At the r2SCAN meta-GGA level, tetragonal LaMnGa (P4/nmm, No. 129) (remark: not the ground state) shows a magnetic moment of 1.2 μB/atom.